## SrLa₂Se₄ (I4̄2d)
r2SCAN+rVV10 results
EFG tensor eigenvalue Vzz for Sr: 2.37 ×10²¹ V/m²
Sr quadrupolar asymmetry parameter ηQ: 0.00
unsigned quadrupole coupling constant (QCC) of Sr: 17.5 MHz
highest nuclear quadrupole resonance frequency of strontium: 2.91 MHz
EFG tensor eigenvalue Vzz for La: 6.24 ×10²¹ V/m²
La quadrupolar asymmetry parameter ηQ: 0.52

## PdPt3Ga2 (Pmc21)
DFT-r2SCAN results
EFG tensor eigenvalue Vzz for Pd: -4.34 ×10²¹ V/m²
Pd quadrupolar asymmetry parameter ηQ: 0.45
unsigned quadrupole coupling constant (QCC) of Pd: 69.3 MHz
highest nuclear quadrupole resonance frequency of palladium: 20.1 MHz

## ZnNiAu₂O₆ (C2/c)
r2SCAN+U results
EFG tensor eigenvalue Vzz for Zn: -5.99 ×10²¹ V/m²
Zn quadrupolar asymmetry parameter ηQ: 0.17
unsigned quadrupole coupling constant (QCC) of Zn: 17.7 MHz
highest nuclear quadrupole resonance frequency of zinc: 5.27 MHz
EFG tensor eigenvalue Vzz for Ni: -1.68 ×10²¹ V/m²
Ni quadrupolar asymmetry parameter ηQ: 0.45

## Hf₃Fe₈Ga (R3m)
DFT-r2SCAN results
EFG tensor eigenvalue Vzz for Ga: -0.41 ×10²¹ V/m²
Ga quadrupolar asymmetry parameter ηQ: 0.00
unsigned quadrupole coupling constant (QCC) of Ga: 1.70 MHz
highest nuclear quadrupole resonance frequency of gallium: 0.850 MHz

## Sr₂FeRuO₆ (Fm3̄m)
r2SCAN+U results
EFG tensor eigenvalue Vzz for Sr: -0.20 ×10²¹ V/m²
Sr quadrupolar asymmetry parameter ηQ: 0.00
unsigned quadrupole coupling constant (QCC) of Sr: 1.49 MHz
highest nuclear quadrupole resonance frequency of strontium: 0.248 MHz
EFG tensor eigenvalue Vzz for Fe: 0.161 ×10²¹ V/m²
Fe quadrupolar asymmetry parameter ηQ: 0.00

## SrCaMgSbAs (Cmc2₁)
r2SCAN+rVV10 results
EFG tensor eigenvalue Vzz for Sr: 4.41 ×10²¹ V/m²
Sr quadrupolar asymmetry parameter ηQ: 0.37
unsigned quadrupole coupling constant (QCC) of Sr: 32.5 MHz
highest nuclear quadrupole resonance frequency of strontium: 5.36 MHz
EFG tensor eigenvalue Vzz for Ca: 1.17 ×10²¹ V/m²
Ca quadrupolar asymmetry parameter ηQ: 0.67

## Y₂PI₂ (P3̄m1)
r2SCAN+rVV10 results
EFG tensor eigenvalue Vzz for Y: -0.15 ×10²¹ V/m²
Y quadrupolar asymmetry parameter ηQ: 0.00
EFG tensor eigenvalue Vzz for P: 0.25 ×10²¹ V/m²
P quadrupolar asymmetry parameter ηQ: 0.00
EFG tensor eigenvalue Vzz for I: 5.21 ×10²¹ V/m²
I quadrupolar asymmetry parameter ηQ: 0.00

## UIrSn (P6̄2m)
DFT-r2SCAN results
EFG tensor eigenvalue Vzz for Sn: -7.23 ×10²¹ V/m²
Sn quadrupolar asymmetry parameter ηQ: 0.90